DFT results

transition-state theory on RPBE//r2SCAN+rVV10 predicts that the reaction GeH4(g) → GeH3* + H* (dissociative adsorption) at the two atoms of one dimer (bare Si and bare Si) on clean Si(001)-2×1 with one Ga atom at the nearest top-layer site of the same type, not bonded to the site (2.36 nm² supercell) (remark: r2SCAN+rVV10 missed its lab check on barriers) has a log10 r (r in s⁻¹ per free site), from the gas phase at 1 Torr and 400 °C of -0.4, a log10 r (r in s⁻¹ per free site), from the gas phase at 1 Torr and 600 °C of 0.4, a log10 r (r in s⁻¹ per free site), from the gas phase at 1 Torr and 800 °C of 0.9 and a log10 r (r in s⁻¹ per free site), from the gas phase at 1 Torr and 1000 °C of 1.3.